Simulation summary

As2Te5 (C2/m), neutral tellurium self-interstitial (Te_i), Te-rich limit, 35-atom supercell / HSE06+D3(BJ) (remark: doubtful: it includes the strain energy of another functional's geometry) / formation energy: 1.01 eV
Ba3Pd4Au4 (I-42m), neutral H interstitial, 33-atom cell / r2SCAN+SOC / density of states within about 0.4 eV of the Fermi level: 0.210 states/eV per atom
AlTa6Ti8 (R-3) / SG4 (remark: doubtful: it includes the strain energy of another functional's geometry) / formation energy: 0.02 eV per atom
In3Zr3Sc (P63/m), (0001) face, film 12.2 angstroms in thickness / LDA / work function: 4.18 eV
NiNbAs, (100) thin film, thickness ≈ 9 Å / LDA / work function: 4.84 eV
ordered Ge0.6875Si0.3125 (R3m), aluminum-for-germanium substitution (Al_Ge) (site 8 of 11), 3.03% Al-doped / r²SCAN / lattice constant a: 3.959 Å / lattice constant c: 77.51 Å / mean distance from the doped site to its 4 nearest neighbours: 2.444 Å / change in volume per atom: 0.271 %
SnVS2Se2 (P-3m1), indium-for-tin substitution (In_Sn), 1 in every 4 substituted / r2SCAN+D3(BJ) / lattice constant a: 3.570 Å / lattice constant c: 11.54 Å / mean distance from the doped site to its 6 nearest neighbours: 2.574 Å / change in volume per atom: -2.895 %
Ti2WSiC4 (P3m1) / r²SCAN / lattice constant a: 3.242 Å / lattice constant c: 10.84 Å / density: 5.987 g/cm³ / mean distance to the nearest neighbour: 1.961 Å / shortest distance between two atoms: 1.853 Å